First-principles data

[DFT-r2SCAN] Cs2K2HfSe4 [No. 21]: volume = 49.2 Å³/atom
[HSE06+D3(BJ)] C22H25Br2NO2S2Ge [No. 2] (remark: doubtful): hole mass (harmonic mean over directions) = 3.811 m_e
[DFT-PBEsol] Ni5Co2Sn [No. 139]: bulk modulus = 204 GPa
[DFT-r2SCAN] Cu2Se [Cmcm]: bulk modulus = 48 GPa